First-principles data

Formula & System & Functional & Remark & Quadrupole coupling C_Q of ¹⁷O [MHz] \\
\hline
amorphous In-Ga-Zn oxide (In:Ga:Zn = 5:1:3) & O atom (bonded to 3 In and 1 Zn; 3.78 Å from the defect) at an O vacancy holding one H (charge +1; as H on metal; the missing O was bonded to 3 In and 1 Zn; nearest metals Zn at 1.6 Å, In at 2.1 Å, In at 2.6 Å, Zn at 3.0 Å and In at 3.0 Å) & LAK on r2SCAN geometries & such values missed their lab check; a learned potential made the glass & -1.16 \\
Ga$_{2}$O$_{3}$ with an amorphous structure & O atom (bonded to 3 Ga at 1.83 to 1.93 Å) (the higher in coupling of 2 such), pristine structure from quench run 2 & HSE06 on r2SCAN geometries & such values missed their lab check; a learned potential made the glass & 6.64 \\